Calculated properties

MgCdTeSe in R3m by r²SCAN+rVV10 -> net magnetic moment μ 0.00 μ_B/atom
Sr₄As₂O in I4/mmm by r²SCANh -> net magnetic moment μ 0.00 μ_B/atom
Ag₂CdSnSe₄ in Pmn2₁ by r²SCAN -> net magnetic moment μ 0.00 μ_B/atom
BiScGe₂Te₆ in R3 by r²SCAN+rVV10 -> net magnetic moment μ 0.00 μ_B/atom
AlGeO₃ in P3̄ by HSE -> net magnetic moment μ 0.00 μ_B/atom
LiGaTiGeO₆ in Cm by r²SCAN -> net magnetic moment μ 0.00 μ_B/atom
ReIr₂ in P6₃/mmc by r²SCAN+rVV10 -> net magnetic moment μ 0.00 μ_B/atom
CaLu₃AlSiO₉ in P2₁/c by r²SCAN -> net magnetic moment μ 0.00 μ_B/atom